- H adsorbed on the Al/Ir-terminated (110) surface of IrAl with 7.8 preadsorbed Cl atoms per nm², lateral cell area: 1.02 nm²: rev-vdW-DF2 shortest H–Ir bond length between adsorbate and surface 1.63 angstrom